{"compound": "V_O + 2 H near the a-Al2O3/a-In3GaZn2O8 interface", "system": "distance from interface 2 into the amorphous In3GaZn2O8: 6.7 Å", "method": "HSE06", "remark": "one site in one model; the defect moves or rebonds away from this site; a lower structure may be missing; the passivant doesn't stay bonded at the defect; an unsure charge correction; not checked against measurements", "binding energy, positive = bound, referenced to 2 separate H interstitial atoms 5.3 Å into the amorphous In3GaZn2O8, at EF = EV(a-In3GaZn2O8) [eV]": -2.02, "binding energy (positive if bound) relative to 2 separate atoms of interstitial H 5.3 Å into the amorphous In3GaZn2O8, Fermi level at mid-gap of amorphous In3GaZn2O8 [eV]": -2.02, "EB (bound if positive) relative to 2 separate interstitial H atoms at 5.3 Å in a-In3GaZn2O8, for EF = E_CBM(a-In3GaZn2O8) [eV]": -2.02}